DFT results

near-interface V_As–H defect at Al2O3 on the cation-terminated In0.5Ga0.5As(001) surface, 7.9 Å into the In0.5Ga0.5As from interface 1, the upper cation-terminated (001) face of In0.5Ga0.5As against Al2O3 by DFT (r2SCAN) (remark: one site in one model; not checked against measurements) -> binding energy of H relative to an interstitial H 7.3 Å into the In0.5Ga0.5As, EF at the VBM of In0.5Ga0.5As (positive = bound) 0.89 eV, Eb (positive = bound) vs. H_i at 7.3 Å depth in In0.5Ga0.5As, EF = (EV + EC)/2 of In0.5Ga0.5As 1.08 eV, H trapping energy relative to the H interstitial 7.3 Å into In0.5Ga0.5As (positive = bound), EF = EC of In0.5Ga0.5As 1.27 eV